Calculated properties

HfRh6Sn (space group P4/mmm), lead on the tin site (Pb_Sn), on 1 of 4 sublattice sites; BEEF-vdW; density of states within about 0.4 eV of the Fermi level: 0.936 states/eV per atom